Simulation summary

Formula & Case & Functional & Remark & Result \\
\hline
aqueous hydrolysis of the Si-N bond of Si(OSiH3)(NH2)2-NHSiH3 (SiON cluster model) assisted by NH3 & extra explicit waters: 3, etchant: 1 M, mechanism: associative & PBE0-D3(BJ)/SMD//B3LYP-D4 & this method missed its lab check & Gibbs energy of the reactant complex relative to the separated reactants (25 °C) 15.9 kJ/mol; Gibbs energy of the first transition state relative to the separated reactants (Si-O forms, 25 °C) 48.4 kJ/mol; Gibbs energy of the first intermediate relative to the separated reactants (adduct, 25 °C) 42.5 kJ/mol; Gibbs energy of the second intermediate relative to the separated reactants (adduct, 25 °C) 41.2 kJ/mol; Gibbs energy of the third intermediate relative to the separated reactants (adduct, 25 °C) -6.1 kJ/mol; Gibbs energy of the fourth transition state relative to the separated reactants (H transfer, 25 °C) 39.8 kJ/mol \\
cubic boron monoarsenide & Ti_B defect, ground-state structure at each charge state q & r2SCAN & not checked against measurements & isotropic principal value of the elastic dipole (positive if it expands the crystal) (charge -1, Fermi level at the valence band top) 18.0 eV \\
Pt_2/C54-TiSi2(001) (bare) & putative ground state, reactive adsorption included & PBEsol & the same calculation in r2SCAN+rVV10 missed its lab check; may include a change of the surface itself; it reacts with the surface, and a lower structure may well be missing; the program warned about an electronic state; the thin slab distorts; the surface is metastable, as it has a lower form & binding energy per atom against free atoms (positive if bound) 7.25 eV \\
freestanding (111)-oriented HfO2 thin film 8 cation layers thick, cut from the ferroelectric orthorhombic Pca2_1 phase & P ∥ c, 4 × (O → 2 F) per face, 45 Å² cell & r2SCAN on r2SCAN+rVV10 geometries & not checked against measurements; includes the effect of the field from its faces' net charge & energy relative to the bulk monoclinic (P21/c) phase and free HF and H2O at 0 K -117.1 meV per cation \\
reaction Ru(hfac)2(CO)2* → Ru(hfac)(CO)2* + hfac* on Ru(0001) precovered with 0.6 hfac per nm² & 1.59 nm² cell, hfac: hexafluoroacetylacetonate & harmonic transition-state theory on RPBE//rev-vdW-DF2 & an adsorbed state may be short-lived; DFT didn't follow the whole path; may be too fast, as any rise to the separated fragments isn't counted; the reactant is unbound in this method, so this means little & log10 of the forward rate constant in s⁻¹ (200 °C) 13.0; log10 of the forward rate constant in s⁻¹ (300 °C) 13.1; log10 of the forward rate constant in s⁻¹ (400 °C) 13.1 \\
amorphous Si2N2O surface with 1.7 NH2/nm², 3.4 OH/nm² and 3.4 NH/nm² & etch step (*N)(*O)2Si(OH) + H2O(g) → (*O)2Si(OH)2 + *NH (H2O breaking the Si-N back bond, with a neighbouring group of the surface as the proton's relay), at the Si atom initially coordinated to three O at 1.62, 1.63 and 1.63 Å and one N at 1.71 Å, breaking the 1.71 Å bond, 1.18 nm² supercell & r2SCAN+rVV10 & its edge-sharing tetrahedra may be unusually reactive; one patch of a glass that a learned potential made; one site of one small amorphous model; the surface is metastable, as it has a lower form & length of the new Si-O bond in the product 1.63 Å; length of the new O-H bond in the product 0.97 Å; length of the new N-H bond in the product 1.00 Å \\
H3PO4-mediated Ge–O bond scission in the GeO2 model cluster Ge(OH)F2-OGe(OH)3 in water & extra explicit waters: 3, etchant: 1 M, mechanism: associative & r2SCAN-D4/SMD//B3LYP-D4 & this method missed its lab check & Gibbs energy of the fourth intermediate relative to the separated reactants (adduct, 25 °C) -20.1 kJ/mol \\
the aqueous cleavage of the Ge-H bond of Ge(GeH3)3-H (a cluster model of germanium) by NH2O⁻ & 3 further explicit waters, etchant at 1 mol/L, direct path with no adduct & r2SCAN-D4/SMD//B3LYP-D4 & this method missed its lab check & Gibbs energy of the reactant complex relative to the separated reactants (25 °C) 24.6 kJ/mol; Gibbs energy of the transition state relative to the separated reactants (Ge-O forms, Ge-H breaks and H transfer, 25 °C) 111.9 kJ/mol; Gibbs energy of the product complex relative to the separated reactants (25 °C) 33.9 kJ/mol \\